Calculated properties

Crystal & Space group & System & Functional & Remark & Result \\
\hline
perovskite SrTiO3 with 1 Ta for Ti and 1 N for O in 8 formula units & - & lowest arrangement found, stress-free, space group P1 & DD-PBE0 on r²SCAN+rVV10 geometries & not checked against measurements & calculated E_gap 3.02 eV \\
interstitial fluorine in amorphous indium gallium oxide (In:Ga = 2:1) & - & mean over 7 sites with 2 In + 1 Ga around the defect's anion, Fermi level at the conduction band minimum, against ½F2 & HSE & a learned potential made the glass; not checked against measurements & E_f (q = -1) -2.66 eV \\
fluorite-type ScH₂ & - & r2SCAN-optimized geometry & r²SCAN & - & average carrier speed at the Fermi level 6.06 ×10⁵ m/s \\
unsupported (100) thin film of I41/amd anatase TiO₂ with a thickness of 8 metal-atom layers & - & 2×1 cell, with 2 × (O replaced by 2 F) on each face per 72 Å² cell & r²SCAN+rVV10 & not checked against measurements & mean cation q_Bader (cation layer 1 from the surface, two-face average) 2.35 e; mean cation q_Bader (cation layer 2 from the surface, two-face average) 2.35 e; mean cation q_Bader (cation layer 3 from the surface, two-face average) 2.36 e; mean cation q_Bader (cation layer 4 from the surface, two-face average) 2.36 e \\
a free-standing (10-10) film of 6 cation layers cut from wurtzite (P63mc) GaN & - & 2×1 cell, with 5 H2O taken up on each face per 33 Å² cell & r²SCAN+rVV10 & not checked against measurements & average metal–nitrogen bond distance for surface N bonded to 4 cations 1.94 Å; average Bader charge of surface N_4c -1.62 e; ⟨M–NH⟩ bond length for surface NH shared by 3 metal centers 1.94 Å; average Bader charge on surface NH groups coordinated to 3 metal atoms -1.03 e; avg. Bader charge of surface NH₃ (no cation bonds) 0.05 e; average metal–oxygen bond distance for surface O bonded to 3 cations 1.90 Å \\
reaction CO* → C* + O* on Si-terminated tetragonal WSi2(112) & - & - & harmonic transition-state theory on optB88-vdW//rev-vdW-DF2 & the same calculation in rev-vdW-DF2 missed its lab check on barriers; the surface itself rearranges & lg(k_fwd/s⁻¹) at 200 °C 3.4; lg(k_fwd/s⁻¹) at 300 °C 4.9; lg(k_fwd/s⁻¹) at 400 °C 5.9; log10 of the reverse reaction rate per site in s⁻¹ at unit coverages and 300 °C -1.1; log10 of the probability of reaction per surface impingement from the gas at 300 °C -4.4 \\
single Li atom on freestanding 1H-phase WSe₂ monolayer with two Se vacancies on opposite faces at nearest sites & - & - & rev-vdW-DF2 on r²SCAN+rVV10 geometries & the same calculation in r2SCAN+rVV10 missed its lab check; the path crosses beside the opening & energy at the top of the pass-through barrier, relative to the atom far from the sheet 1.35 eV; energy of the penetration transition state referenced to the adatom on the pristine sheet 2.38 eV \\
methylated amorphous SiO₂ with 2.8 Si-CH₃/nm² and 1.4 OH/nm² (model of SiOCH) & - & MoO2Cl2 adsorbed on a full inhibitor layer of trimethoxy(propyl)silane (bound by Si(nPr)(OMe)3 + H* → SiC5H13O2* + CH4O; 0.7 per nm²), simulation cell cross-section 1.45 nm² & optB88-vdW//r²SCAN+rVV10 & not checked against measurements; one patch of a glass that a learned potential made; the slab may have a lower form & molecular E_ads, negative for exothermic adsorption -0.56 eV \\
gas-phase ion-pair formation e⁻ + Al(nPr)Cl → AlCl⁻ + nPr⁺ (rearranged) + e⁻ & - & - & CCSD(T)//ωB97X-D3(BJ) & not checked against measurements & thermochemical threshold at 0 K 8.39 eV \\
the reaction RuO3(OH)* → RuO3* + OH* on Ru(10-11) & - & - & harmonic transition-state theory on RPBE//rev-vdW-DF2 & - & log10 of the reverse reaction rate per site in s⁻¹ at unit coverages and 300 °C 10.7 \\
bcc Ta(110)–hcp Ru(0001) contact & - & listed bottom to top, common cell with 9:11 surface unit cells, peak strain 0.1%, successive crystals' close-packed directions rotated 5° & GGA-PBEsol & the same calculation in r2SCAN missed its lab check; an idealized interface & Wad of the Ta/Ru interface with Ta below 5.49 J/m² \\
the intrinsic stacking fault on (111) in a random zinc-blende Ga0.75Al0.25As alloy & - & without segregation & r²SCAN & - & fault-normal dilatation 0.032 Å \\
LiSr2Ge3 & Pnnm & r2SCAN structure, axes c < a < b & LAK & - & ballistic conductance per unit area across the (001) plane 0.264 ×10¹⁵ S/m²; ballistic conductance per unit area across the (100) plane 0.107 ×10¹⁵ S/m²; ballistic conductance per unit area across the (010) plane 0.0264 ×10¹⁵ S/m²; ballistic conductance per unit area across the (110) plane 0.0798 ×10¹⁵ S/m²; ballistic conductance per unit area across the (101) plane 0.249 ×10¹⁵ S/m²; ballistic conductance per unit area across the (011) plane 0.246 ×10¹⁵ S/m² \\
gas-phase reaction Ru(C2H5)Cp(CO)2 + Si(OH)(NH2)3 → Ru(OSi(NH2)3)(C2H5)(CO)2 + CpH & - & second reactant: a molecular model of a silanol on nitride; surface modeled: silicon nitride & PBE0-D3(BJ)//ωB97X-D3(BJ) & not checked against measurements; the new group bends back onto the metal, which a surface may not allow & enthalpy of reaction at 298 K 94.0 kJ/mol \\
beta-Si₃N₄ (0001) with 6.0 OH and 6.0 NH groups per nm² & - & reaction N-H* + hexyne → N-(hexyne·H)* (hexyne = 3-hexyne), simulation cell cross-section 1.50 nm² & r²SCAN+rVV10 & an unconfirmed saddle; the slab has a lower form & Bader charge of the reacting N atom at the transition state -1.79 e; Bader charge of the reacting H atom at the transition state 0.40 e \\
an isolated pair of neutral Nb and Hg atoms & - & lowest electronic state found, spin-unrestricted & scalar-relativistic r²SCAN & - & ⟨S^2⟩ at 1.4 Å separation 8.76; ⟨S^2⟩ at 1.5 Å separation 8.76; ⟨S^2⟩ at 1.6 Å separation 8.76; ⟨S^2⟩ at 1.8 Å separation 8.76; ⟨S^2⟩ at 2 Å separation 8.76; ⟨S^2⟩ at 2.2 Å separation 8.76 \\